Simulation summary

Within rev-vdW-DF2, an ordered monolayer of the alcohol C12H26O (R-OH → RO* + ½ H2, R = dodecyl) on clean (100) facet of TiN (4.48 molecules/nm², 2 per cell) (remark: this kind of calculation missed its lab check; such tilts were far too large) is found to have an average tail tilt angle from the surface normal of 37.5 °.